Computed values

At the r2SCAN level, K8LiTe [R3m, #160] (remark: the magnetic order is undecided) shows a magnetization M of 0.0 Bohr magnetons per atom.
According to r2SCAN+U, CaCo5O10 [P-1, #2] has a max. atomic moment of 0.96 Bohr magnetons and a saturation magnetization of 0.00 T.
At the r2SCAN level, Co2GaAs [Pmm2, #25] shows an E_f of -0.1 eV per atom.
At the r2SCAN+rVV10 level, MgTe [P42/mnm] shows an E_f of -1.0 eV per atom. Measurements on MgTe (wurtzite, P63mc) find a formation enthalpy of -209.3 kJ/mol (298 K).
At the r2SCAN level, ordered In1.5Al0.5F3 [R-3, #148] shows a magnetization M of 0.0 Bohr magnetons per atom.
At the r2SCAN level, Ba3CaPd3Si20 [Pm-3n] shows a crystallographic density D_x of 4.02 g/cm³, a signed distance to the hull of all other phases (positive above) of 23 meV atom⁻¹, a cohesive energy per atom of 4.55 eV per atom and a DOS at the Fermi level of 0.30 per eV per atom.
At the r2SCAN+rVV10 level, YScO2(O2) [Cm, #8] shows a theoretical band-gap energy of 4.1 eV.
At the r2SCAN level, the Mg2HfZr3N6(10-3) surface [P-1, #2] shows an E_vac − E_F of 2.2 eV.